First-principles data

[LDA (VWN)] Co6GeSi5Ti (P-6m2) (remark: doubtful: it includes the strain energy of another functional's geometry): alloy formation enthalpy from the P6/mmm parent compounds TiCo6Ge6 and TiCo6Si6 = 11.18 meV/atom